First-principles data

Compound & Space group & Case & lab value & Theory & Computed band gap [eV] \\
\hline
HfZr$_{2}$O$_{6}$ & I4/mmm & - & - & BLYP & 3.33 \\
Ga$_{2}$In$_{2}$SSe$_{3}$ & P3m1 & -1% (0001) biaxial strain & - & PBE0@PBE & 1.95 \\
HfSiC$_{2}$ & P6$_{3}$mc & -1.5% [11$\bar{2}$0] uniaxial strain & - & HSE06@PBE & 1.69 \\
Sb$_{2}$Se$_{3}$ & Pnma & +3% [010] uniaxial strain & unstrained Sb2Se3 (Pnma): band gap 1.2 eV (300 K) & LDA & 0.58 \\
Zr$_{2}$Cd$_{2}$P$_{3}$Cl$_{3}$ & C2/m & +3% [001] uniaxial strain & - & HSE06@PBE & 1.37 \\
anatase HfO2 & I41/amd & +2.4% shear strain between [110] and [001] & unstrained HfO2 (phase not stated): band gap 5.9 eV & HSE06@PBE & 6.30 \\
C2Si & P3m1 & - & - & HSE06@PBE & 2.20 \\
Ga$_{2}$In$_{2}$P$_{3}$Sb & Amm2 & +1% (010) biaxial strain & - & GGA-PBEsol & 0.00 \\